DFT results

With r2SCAN, we obtain for orthorhombic Lu2TiO5 (Pnma) a nearest neighbours (Ti–O) of 1.77 Å and a nearest neighbours (Lu–O) of 2.23 Å.
With r2SCAN, we obtain for rhombohedral BaGe(SO4)2 (R-3m) a nearest neighbours (S–O) of 1.46 Å, a nearest neighbours (Ge–O) of 2.39 Å and a nearest neighbours (Ba–O) of 2.82 Å.
Calculations on monoclinic Sr(IO3)2·H2O (C2/c) with r2SCAN yield a nearest neighbours (H–O) of 0.97 Å, a nearest neighbours (I–O) of 1.79 Å and a nearest neighbours (Sr–O) of 2.52 Å.
With r²SCAN+rVV10, we obtain for CsRbTiSe2S (C2/m) a nearest neighbours (Ti–S) of 2.20 Å, a nearest neighbours (Ti–Se) of 2.33 Å, a nearest neighbours (Rb–S) of 3.31 Å and a nearest neighbours (Cs–S) of 3.56 Å.